Within r²SCAN, Si$_5$GeSn$_4$ (R3m) (+1% biaxial strain in the (10-10) plane) is found to have a c of 51.73 Å, a calculated density of 4.337 g/cc, a ⟨d$_{NN}$⟩ of 2.462 Å, a shortest bond length from Sn to its first coordination sphere of 2.584 Å, a maximum distance from Sn to its first-shell neighbors of 2.858 Å and a relative change in the (10-10) interplanar spacing of -0.536 %.
Ca$_2$OsBiO$_6$ (R-3) (-3% biaxial strain in the (0001) plane) was studied in HSE06 (remark: doubtful: two programs disagree under PBEsol), where its c equals 14.35 Å, its calculated density equals 7.152 g/cc, its shortest bond length from O to its first coordination sphere equals 1.960 Å, its maximum distance from O to its first-shell neighbors equals 1.960 Å and its relative change in the (0001) interplanar spacing equals 3.130 %.
Within GGA-PBEsol, Nb$_2$CoIrNi$_8$ (P-4m2) (-1.6% uniaxial strain along [100]) is found to have a c of 6.583 Å, a calculated density of 10.80 g/cc, a ⟨d$_{NN}$⟩ of 2.416 Å, a shortest bond length from Nb to its first coordination sphere of 2.679 Å, a maximum distance from Nb to its first-shell neighbors of 2.856 Å and a mean transverse strain ε$_{trans}$ of 0.462 %.
Within r²SCAN, 4H hexagonal metallic silver (-3% uniaxial strain along [0001]) (remark: doubtful: the k-mesh, or the interpolation on it, may be too coarse) is found to have a c of 9.285 Å, a ⟨d$_{NN}$⟩ of 2.870 Å, a shortest bond length from Ag to its first coordination sphere of 2.870 Å and a maximum distance from Ag to its first-shell neighbors of 2.924 Å. In experiments on unstrained Ag (4H, P63/mmc), c = 10.11 Å.